Computed values

According to r2SCAN+rVV10, a Si dangling bond (backed by two O and one Si) near the interface of SiO2 on Si(110) (1.4 Å into the amorphous SiO2 from interface 1, total charge 0, reaction: Si• + NH3 → Si-NH2 + H) (remark: one path at one site in one model; the released atom ends up bonded, not free; an end point may not be fully relaxed; more than one step, with one saddle converged; the path dips below its end; not checked against measurements) has an activation energy of the reverse reaction of 0.69 eV.
According to TASK, an O vacancy with added N near the interface of SiO2 on Si0.5Ge0.5(001) strained to Si (0.3 Å into the Si0.5Ge0.5 from interface 1) (remark: one site in one model; one charge is only metastable; the same calculation in HSE06 missed its lab check) has a 0/-1 trap level above the Si0.5Ge0.5 valence band edge of -0.48 eV.
At the r2SCAN+rVV10 level, the reaction CH2* → CH* + H* (decomposition of an adsorbed fragment; the group's H moves to a surface Si atom that is two bonds from its site) bridging the two atoms of one dimer (Si and Si) on otherwise clean silicon (001)-(2×1) surface (2.36 nm² cell) shows a length of the newly formed H-Si bond in the product of 1.49 Å.
At the ωB97M-V//r2SCAN+rVV10 level, SiCl4 on the α-Al2O3(1-102) facet, hydroxylated with 4.1 terminal and 4.1 bridging OH per nm² (coverage 0.82 per nm², intact) (remark: not checked against measurements; at best metastable, as a reacted form is lower in r2SCAN+rVV10) shows an adsorption energy E_ads (negative = exothermic) of -1.28 eV.
At the transition-state theory on optB88-vdW//r2SCAN+rVV10 (no better than guessing on published processes) level, the initial uptake of MoCl5 after the inhibitor hexafluoroacetylacetone (enol) (100 Pa; a layer with a one-molecule gap in each cell wherever it stays) on Mo(110) (bare) against a-Si3N4 terminated by NH2 at 4.3 per nm² and NH at 4.3 per nm² (precursor at 10 Pa) (remark: r2SCAN+rVV10 missed its lab check on sticking probabilities; first steps on ideal surfaces, not a film's selectivity; one patch of a glass that a learned potential made; the slab has a lower form; this approach missed its lab check on selectivity; uptake on Mo(110) may be too high; uptake on Si3N4 is rough) shows a log10 of the ratio of the uptake rate on Mo(110) to that on Si3N4 at 250 °C of 2.6, a log10 of the ratio of the uptake rate on Mo(110) to that on Si3N4 at 400 °C of 3.1 and a log10 of the ratio of the uptake rate on Mo(110) to that on Si3N4 at 550 °C of 3.4.
At the rev-vdW-DF2 level, the reaction RhCp(CO)2* → RhCp(CO)* + CO* on Si-terminated MnP-type RhSi(011) (axes b < a < c) (remark: this method puts whole depositions too far uphill) shows a Δ_rE for separately adsorbed species of -0.68 eV.
At the HSE06 on r2SCAN geometries level, a Ga atom (neighbours O at 1.82, 1.83 and 1.89 Å; nearest metal Ga at 2.66 Å; 4.67 Å from the defect) with the most spin in its sphere at an O vacancy holding one H (charge 0; as H on metal; the missing O was bonded to 2 Ga and 2 Zn; nearest metals Zn at 1.8 Å, Ga at 1.9 Å, Zn at 2.2 Å, Ga at 2.3 Å and Ga at 3.2 Å) in amorphous Ga-Zn oxide (Ga:Zn = 5:1) (remark: not checked against measurements; a learned potential made the glass; this method's Ga and In couplings were 30 to 70% too small in two measured radicals; the isotropic part lacks core polarization; this form is never the stable one in HSE06) shows a Ga-69 isotropic HFCC of 1617 MHz, a principal value of A(⁶⁹Ga) with the smallest magnitude of 1540 MHz, a principal ⁶⁹Ga hyperfine coupling constant of intermediate magnitude of 1545 MHz and a largest-magnitude principal value of the ⁶⁹Ga hyperfine tensor of 1765 MHz.
According to HSE06 (relaxed in HSE06), self-trapped holes (a peroxide at charge +2) in amorphous In-Ga-Zn oxide (In:Ga:Zn = 2:1:2) (on atoms within a few Å of an O site at the top of the valence band, originally bonded to In at 2.02 Å, In at 2.08 Å, Zn at 2.14 Å, Fermi level at the conduction band minimum, against the perfect film) (remark: a learned potential made the glass; not checked against measurements, and a related check on crystals missed; one site in one model; includes a lasting rearrangement of the glass) has a formation energy of the defect in the +2 charge state of 2.92 eV and a formation energy of the defect in the +1 charge state of 1.77 eV.
According to G0W0@r2SCAN on r2SCAN+rVV10 geometries, wurtzite-type GaN (stress-free) (remark: the same calculation in HSE06 missed its lab check) has a theoretical bandgap energy of 3.60 eV.
At the ωB97M-V//ωB97X-D3(BJ) level, dissociative electron attachment to gas-phase Zn(NCO)2 forming NCO⁻ and Zn(NCO) (remark: not checked against measurements) shows a thermochemical threshold at 0 K of 0.91 eV.
According to rev-vdW-DF2 on r2SCAN+rVV10 geometries, one Ne atom on free-standing monolayer 1H-MoS2 with one Mo vacancy (remark: r2SCAN+rVV10 missed its lab check on the few such cases measured) has an adsorption energy E_ads in the physisorbed state (negative when bound) of -0.035 eV and a ΔE (in-pore well, vs. free gas) of 1.78 eV.
At the r2SCAN+rVV10 level, a 5-layer stack of WSe2 in AbA BcB CaC AcA CbC stacking (sites lettered from the bottom, anions in capitals) (remark: not checked against measurements) shows a CB edge position (0.53 of the way from the zone centre to K) vs. top vacuum level of -3.892 eV, a contribution of layer 1 from the bottom to the conduction band minimum of 18 %, a contribution of layer 2 from the bottom to the conduction band minimum of 31 %, a contribution of layer 3 from the bottom to the conduction band minimum of 29 %, a contribution of layer 4 from the bottom to the conduction band minimum of 18 % and a contribution of layer 5 from the bottom to the conduction band minimum of 4 %.
At the harmonic transition-state theory on rev-vdW-DF2 level, the reaction SiH* → H* + Si* on Ru(0001) precovered with 11.8 F per nm² (1.02 nm² cell) (remark: this method missed its lab check on clean surfaces' barriers; only an estimate, as no saddle converged) shows a log10(k_rev/s⁻¹) at 300 °C, per site at unit coverages of 9.9.
According to rev-vdW-DF2 on r2SCAN+rVV10 geometries, the reaction Si-N + H2O → Si-OH + H-N of one molecule with one Si-N bond in amorphous Si52N56H16 (a model of Si-rich SiN:H at 13 at.% H concentration) (at one 1.73 Å bond picked as typical, with the attacked Si bonded to 1 H, 2 N and 1 Si, and the leaving N to 3 Si at angles of 108° and 127° to the bond) (remark: not checked against measurements; the glass is a bond-switching model; other bonds change too) has an energy of the pre-reaction complex relative to the gas-phase molecule and the bare glass of -0.54 eV.
According to r2SCAN-D4//ωB97X-D3(BJ), the gas-phase dissociative ionization e⁻ + ZrH2F2 → ZrH2F + F⁺ + 2 e⁻ (remark: not checked against measurements) has a thermochemical threshold at 0 K of 24.43 eV.
At the DD-r2SCAN level, an O vacancy in zircon-type HfSiO4 (net spin 0 μB at charge +2 and 1 μB at charge +1) (remark: one charge is never the lowest (negative U); one vibration describes it poorly; other motions may carry the capture; such barriers missed their lab check, and real ones can be far lower) shows a Marcus barrier for electron capture in charge state +2 of 0.31 eV.
According to RPBE ΔSCF on r2SCAN+rVV10 geometries, a surface Ti atom (bonded to 8 Si, and to Cl of the adsorbate; level with the adsorbate-free surface's top heavy atom) beside intact adsorbed HCl on clean (001) face of TiSi2 in the C54 structure (coverage 0.64 per nm²) (remark: its lab check passed, but had no case like this; the thin slab distorts; the surface is metastable, as it has a lower form; at best metastable, as a reacted form is lower) has a ΔBE(Ti 2p3/2) vs. the substrate peak of 0.49 eV.
According to LAK on r2SCAN geometries, an O atom (neighbours Ga at 1.82 Å (which has 3 O), Zn at 1.86 Å (3 O), In at 2.24 Å (5 O); 2.65 Å from the defect) at an O vacancy holding one H (charge +1; as H on metal; the missing O was bonded to 2 Ga and 2 Zn; nearest metals Ga at 1.8 Å, Ga at 1.9 Å, Zn at 2.6 Å, Zn at 3.3 Å and Zn at 3.6 Å) in low-density a-InGaZnO4 model with ρ = 5.24 g·cm⁻³ (remark: such values missed their lab check; a learned potential made the glass) has an electric quadrupole coupling constant C_Q of the O-17 nucleus of 5.33 MHz and a quadrupolar asymmetry parameter η_Q of 0.67.
According to PBEsol ΔSCF on r2SCAN+rVV10 geometries, an S atom (bonded to H and C, and to 2 Mo of the surface) of intact adsorbed EtSH on bare Mo(110) (coverage 0.89 per nm²) (remark: its lab check passed, but had no case like this; at best metastable, as a reacted form is lower) has a S 2p3/2 core-level binding energy (CLBE, Fermi-level reference, aligned to one measured peak) of 164.00 eV.
At the RPBE on r2SCAN+rVV10 geometries level, single Zn atom on free-standing monolayer 1H-WS2 with a single W vacancy (remark: the same calculation in r2SCAN+rVV10 missed its lab check) shows an E_b at the lowest-energy site, relative to the free atom (positive = bound) of 1.97 eV and a most favourable site energy, adatom on the perfect sheet taken as zero of -2.09 eV.
According to PBE0-D3(BJ)/SMD//B3LYP-D4, the transformation of Si(OH)3(CH(SiH3)2) into SiF(OH)3 and SiH3(CH2SiH3) by reaction with HF under aqueous conditions (undissociated molecules at 1 mol/L in pure water, no explicit solvent) (remark: checked against only a few measurements; the continuum hydrates HF too weakly) has a Δ_rG(25 °C) of -119.3 kJ/mol.
At the HSE06 on r2SCAN geometries level, an In atom (bonded to 6 O at 2.12 to 2.40 Å) in a-InZnO (In:Zn = 1:3) (defect-free, quenched sample 1) (remark: such values missed their lab check, which had only other elements; a learned potential made the glass) shows a ¹¹⁵In nuclear quadrupole coupling constant (C_Q) of -240 MHz.
According to optB88-vdW//rev-vdW-DF2, bond cleavage in MoO2Br2* yielding MoOBr2* and O* on the Mo/N-terminated (001) facet of β-phase Mo2N (remark: the same calculation in rev-vdW-DF2 missed its lab check; it probably has a faster way to split; further bonds break past the saddle) has an activation barrier relative to the adsorbed reactant of 1.59 eV and an E_TS − E(gas-phase reactant) of -3.94 eV.
At the r2SCAN level, interstitial molecular O2 in amorphous In-Ga-Zn-O with In:Ga:Zn of 3:1:1 (at a site beside a void where it rests at charge 0 as a triplet O2 molecule, with O bonded to In at 2.59 Å, and O bonded to no metal, Fermi level at the conduction band minimum, against O2 gas) (remark: a learned potential made the glass; not checked against measurements, and a related check on crystals missed; without dispersion; one site in one model; includes a lasting rearrangement of the glass) shows a formation energy of the defect in the -1 charge state of 0.44 eV.